Simulation summary

Q: What does PBEsol give for Ti<sub>2</sub>Mo<sub>5</sub>Co intermetallic [Pmmm, orthorhombic] (+1% uniaxial strain along [100])?
A: The maximum first-shell bond length around cobalt is 3.143 Å and the mean lateral strain ε<sub>lat</sub> is -0.297 %.

Task: estimate the r2SCAN result for the titanium molybdenum cobalt silicide Ti<sub>3</sub>MoCo<sub>2</sub>Si<sub>3</sub> [Amm2, orthorhombic] (+1% biaxial strain in the (001) plane).
Answer: maximum first-shell bond length around cobalt 2.393 Å and lattice strain perpendicular to the (001) planes -0.697 %

Task: estimate the PBEsol result for IrCo<sub>5</sub>Ni intermetallic [Cmmm, orthorhombic].
Answer: maximum first-shell bond length around cobalt 2.540 Å

Task: estimate the PBEsol result for the manganese cobalt boride MnCoB<sub>2</sub> [Pmc2<sub>1</sub>, orthorhombic] (at 4 GPa).
Answer: maximum first-shell bond length around cobalt 2.128 Å and change in cell volume -1.280 %

Task: estimate the PBEsol result for Co<sub>3</sub>Au<sub>3</sub>Sn<sub>2</sub> intermetallic [Pm, monoclinic] (+1% uniaxial strain along [010]).
Answer: maximum first-shell bond length around cobalt 3.392 Å and mean lateral strain ε<sub>lat</sub> -0.487 %

Task: estimate the PBEsol result for Fe<sub>2</sub>Co<sub>7</sub>Pt<sub>3</sub> intermetallic [Cm, monoclinic] (-3% biaxial strain in the (001) plane).
Answer: maximum first-shell bond length around cobalt 2.794 Å and lattice strain perpendicular to the (001) planes 2.408 %

Q: What does r2SCAN give for Ti<sub>5</sub>Co<sub>2</sub> intermetallic [C2/c, monoclinic] (+1% uniaxial strain along [010])?
A: The maximum first-shell bond length around cobalt is 2.888 Å.

Q: What does PBEsol give for MnCoNi<sub>6</sub> intermetallic [Pmm2, orthorhombic] (-0.75% uniaxial strain along [001])?
A: The maximum first-shell bond length around cobalt is 2.475 Å and the mean lateral strain ε<sub>lat</sub> is 0.223 %.

Q: What does PBEsol give for the cobalt germanide Co<sub>5</sub>Ge<sub>3</sub> [Cmmm, orthorhombic] (+2.4% biaxial strain in the (010) plane)?
A: The maximum first-shell bond length around cobalt is 2.804 Å and the lattice strain perpendicular to the (010) planes is -2.341 %.

Task: estimate the r2SCAN result for the zirconium cobalt silicide ZrCoSi [Pnma, orthorhombic] (-3% biaxial strain in the (100) plane).
Answer: maximum first-shell bond length around cobalt 2.429 Å and lattice strain perpendicular to the (100) planes 2.274 %

Q: What does r2SCAN give for ScCoZn intermetallic [Imma, orthorhombic] (-1% biaxial strain in the (100) plane)?
A: The maximum first-shell bond length around cobalt is 2.987 Å and the lattice strain perpendicular to the (100) planes is 1.054 %.

Task: estimate the r2SCAN result for Ru<sub>3</sub>Ir<sub>4</sub>Co intermetallic [Amm2, orthorhombic].
Answer: maximum first-shell bond length around cobalt 2.694 Å

Task: estimate the r2SCAN result for CoCu<sub>11</sub> intermetallic [C2/m, monoclinic] (+1.5% biaxial strain in the (010) plane).
Answer: maximum first-shell bond length around cobalt 2.574 Å and lattice strain perpendicular to the (010) planes -1.122 %

Q: What does r2SCAN give for Au<sub>2</sub>NiCo<sub>3</sub>Mn<sub>2</sub>N [Fmm2, orthorhombic]?
A: The maximum first-shell bond length around cobalt is 2.009 Å.

Q: What does r2SCAN give for the cobalt nickel silicide CoNi<sub>3</sub>Si<sub>8</sub> [Cmmm, orthorhombic]?
A: The maximum first-shell bond length around cobalt is 2.297 Å.

Q: What does PBEsol give for Fe<sub>4</sub>CoNi<sub>2</sub> intermetallic [Fmm2, orthorhombic] (+2% biaxial strain in the (001) plane)?
A: The maximum first-shell bond length around cobalt is 2.468 Å and the lattice strain perpendicular to the (001) planes is -1.574 %.

Task: estimate the PBEsol result for CoNi<sub>4</sub>Cu<sub>3</sub> intermetallic [P2/m, monoclinic] (+1% biaxial strain in the (001) plane).
Answer: maximum first-shell bond length around cobalt 2.501 Å and lattice strain perpendicular to the (001) planes -0.662 %

Q: What does PBEsol give for Co<sub>2</sub>Pd<sub>3</sub>Fe intermetallic [Pmm2, orthorhombic] (-1.5% uniaxial strain along [001])?
A: The maximum first-shell bond length around cobalt is 2.825 Å.

Task: estimate the r2SCAN result for RhCo<sub>6</sub> intermetallic [C2/m, monoclinic] (+0.5% biaxial strain in the (001) plane).
Answer: maximum first-shell bond length around cobalt 2.588 Å and lattice strain perpendicular to the (001) planes -0.314 %

Task: estimate the PBEsol result for Nb<sub>2</sub>Co<sub>7</sub> intermetallic [C2/m, monoclinic] (+1.6% biaxial strain in the (100) plane).
Answer: maximum first-shell bond length around cobalt 2.792 Å and lattice strain perpendicular to the (100) planes -2.569 %

Task: estimate the PBEsol result for Ti3Co5 [Cmmm].
Answer: maximum first-shell bond length around cobalt 2.791 Å

Q: What does r2SCAN give for Y<sub>2</sub>Co<sub>2</sub>CIn<sub>2</sub> [C2/m, monoclinic] (at 5 GPa)?
A: The maximum first-shell bond length around cobalt is 1.752 Å and the change in cell volume is -4.838 %.

Q: What does r2SCAN give for the calcium cobalt fluoride CaCoF<sub>5</sub> [C2/m, monoclinic] (-3% biaxial strain in the (001) plane, other dimensions held)?
A: The maximum first-shell bond length around cobalt is 1.908 Å.

Q: What does PBEsol give for Co<sub>3</sub>Ag<sub>4</sub>Cu intermetallic [P2/m, monoclinic] (+1% biaxial strain in the (001) plane)?
A: The maximum first-shell bond length around cobalt is 2.841 Å and the lattice strain perpendicular to the (001) planes is -0.798 %.

Task: estimate the r2SCAN result for the cobalt nickel silicide CoNiSi<sub>4</sub> [Pmmn, orthorhombic] (-1.5% biaxial strain in the (100) plane).
Answer: maximum first-shell bond length around cobalt 2.302 Å and lattice strain perpendicular to the (100) planes 1.181 %

Task: estimate the r2SCAN result for CoNiAl<sub>2</sub> intermetallic [Pmma, orthorhombic] (+1% biaxial strain in the (010) plane).
Answer: maximum first-shell bond length around cobalt 2.470 Å and lattice strain perpendicular to the (010) planes -0.973 %

Q: What does PBEsol give for the iron cobalt silicide FeCo<sub>3</sub>Si<sub>2</sub> [C2/m, monoclinic] (at 5 GPa)?
A: The maximum first-shell bond length around cobalt is 3.060 Å and the change in cell volume is -2.148 %.

Task: estimate the r2SCAN result for YCoIr<sub>4</sub> intermetallic [Cmmm, orthorhombic] (at 10 GPa).
Answer: maximum first-shell bond length around cobalt 2.513 Å and change in cell volume -3.826 %

Task: estimate the r2SCAN result for Co6CuAg [Pmm2] (at 5 GPa).
Answer: maximum first-shell bond length around cobalt 2.756 Å and change in cell volume -2.595 %

Task: estimate the r2SCAN result for CoPd<sub>5</sub> intermetallic [Cmmm, orthorhombic] (at 5 GPa).
Answer: maximum first-shell bond length around cobalt 2.710 Å and change in cell volume -2.523 %

Task: estimate the r²SCAN+rVV10 result for Mn2CoS2O4 [Cm] (+0.8% uniaxial strain along [010]).
Answer: maximum first-shell bond length around cobalt 1.903 Å and mean lateral strain ε<sub>lat</sub> -0.248 %

Task: estimate the r2SCAN result for Co<sub>3</sub>CuNi<sub>4</sub> intermetallic [Cm, monoclinic] (+3% biaxial strain in the (001) plane).
Answer: maximum first-shell bond length around cobalt 2.572 Å and lattice strain perpendicular to the (001) planes -1.888 %